DFT results

The (001) surface of LiAlO2 (P41212) (9.4 Å film) was studied in PET-OMat-S (machine-learned potential), where its E_surf equals 1.58 J/m².

the (11-20) AlB2-type ScB2 surface (9.4 Å film) was studied in PBEsol, where its E_surf equals 3.27 J/m².

Within SevenNet-0+D3(BJ) (machine-learned potential), the (0001) corundum-type In2O3 surface (R-3c) (7.3 Å film) is found to have an E_surf of 1.23 J/m².

Within PW91, the (11-20) trigonal Ti2C surface (R-3m) (7.7 Å film) (remark: doubtful: it includes the strain energy of another functional's geometry) is found to have an E_surf of 2.86 J/m².

Within PET-OMat-S (machine-learned potential), the (10-10) surface of Na3LiI4 (R-3m) (6.5 Å film) is found to have an E_surf of 0.19 J/m².

Within SevenNet-0 (machine-learned potential), the (100) surface of Ag2SnTe3 (Imm2) (9.1 Å film) is found to have an E_surf of 0.16 J/m².

Within PBE, the (010) InCuSeS surface (Cc) (11.9 Å film) (remark: doubtful: it includes the strain energy of another functional's geometry) is found to have an E_surf of 0.40 J/m².

Within r2SCAN, the (101) L10 ZnPd surface (P4/mmm) (8.9 Å film) (remark: doubtful: it includes the strain energy of another functional's geometry) is found to have an E_surf of 1.34 J/m².

the (110) Co3La2 surface (Cmce) (4.3 Å film) was studied in MACE-MPA-0 (machine-learned potential), where its E_surf equals 0.82 J/m².

the (110) chalcopyrite GaCuSe2 surface (I-42d) (7.9 Å film) was studied in PBE (remark: doubtful: it includes the strain energy of another functional's geometry), where its E_surf equals 0.31 J/m².

the (10-11) In4Te3 surface (R-3m) (3.7 Å film) was studied in PBEsol, where its E_surf equals 0.44 J/m².

The (010) surface of Sc2In3AlN6 (C2/m) (14.4 Å film) was studied in PBEsol, where its E_surf equals 1.95 J/m².

the (100) β-tin-type InSb surface (17.9 Å film) was studied in PET-OMat-S (machine-learned potential), where its E_surf equals 0.25 J/m².

the (001) BaCsI3 surface (Pnma) (10.1 Å film) was studied in PBEsol, where its E_surf equals 0.14 J/m².

Within LDA, the (001) Y2La4O9 surface (C2/m) (8.8 Å film) (remark: doubtful: it includes the strain energy of another functional's geometry) is found to have an E_surf of 0.76 J/m².

Within PET-MAD-S 1.6 (machine-learned potential), the (10-10) Hf2CN surface (P-3m1) (5.5 Å film) is found to have an E_surf of 2.80 J/m².

the (100) Pd2SrGe2 surface (I4/mmm) (4.4 Å film) was studied in r2SCAN (remark: doubtful: it includes the strain energy of another functional's geometry), where its E_surf equals 0.96 J/m².

Within PBE, the (100) Hf2SrBaO6 surface (I-42m) (11.6 Å film) (remark: doubtful: it includes the strain energy of another functional's geometry) is found to have an E_surf of 1.17 J/m².

Within SevenNet-0 (machine-learned potential), the (010) surface of Ga4AsSb3 (Cm) (4.3 Å film) is found to have an E_surf of 0.30 J/m².

As measured, Pt (Fm-3m) has a mean surface energy of 2.28 J/m² (polycrystal). Within RPBE+SOC, the (110) fcc Pt surface (4.2 Å film) (remark: doubtful: it includes the strain energy of another functional's geometry) is found to have an E_surf of 1.61 J/m².

the (10-10) delafossite InCuO2 surface (5.8 Å film) was studied in PBE, where its E_surf equals 1.16 J/m².

the (11-20) ordered W0.5Mo0.5N surface (P6_3/mmc) (4.3 Å film) was studied in PW91 (remark: doubtful: it includes the strain energy of another functional's geometry), where its E_surf equals 2.54 J/m².

Within PET-OMAD-S (machine-learned potential), the (100) IrPtGeSi surface (Pmn2_1) (7.2 Å film) is found to have an E_surf of 1.81 J/m².

the (001) rocksalt YSb surface (15.3 Å film) was studied in WC (remark: doubtful: it includes the strain energy of another functional's geometry), where its E_surf equals 0.64 J/m².

the (11-20) MnCoN2 surface (R3m) (8.9 Å film) was studied in PBEsol (remark: doubtful), where its E_surf equals 1.55 J/m².

In experiments on the (110) surface of InP (F-43m), the surface energy is 0.86 J/m² ((110) face, fracture surface energy). the (110) zincblende InP surface (F-43m) (8.4 Å film) was studied in PBE, where its E_surf equals 0.58 J/m².

Within PBEsol, the (010) ordered GeS0.5Te0.5 surface (Cm) (4.0 Å film) (remark: doubtful: it includes the strain energy of another functional's geometry) is found to have an E_surf of 0.33 J/m².

the (101) MnFe surface (P4/mmm) (11.9 Å film) was studied in LDA (remark: doubtful: it includes the strain energy of another functional's geometry), where its E_surf equals 3.38 J/m².

Within r2SCAN, the (110) ordered Zr0.5Ti0.5Si2 surface (F222) (6.4 Å film) (remark: doubtful: it includes the strain energy of another functional's geometry) is found to have an E_surf of 2.05 J/m².

the (010) ordered Sc0.75In0.25N surface (P2_1/m) (8.1 Å film) was studied in SCAN (remark: doubtful: it includes the strain energy of another functional's geometry), where its E_surf equals 2.65 J/m².

the (100) Ta4HfC5 surface (C2/m) (4.6 Å film) was studied in PET-OMAD-S (machine-learned potential), where its E_surf equals 4.07 J/m².

Within MACE-MPA-0+D3(BJ) (machine-learned potential), the (11-20) ordered Cd0.5Zn0.5O surface (P3m1) (6.9 Å film) is found to have an E_surf of 0.88 J/m².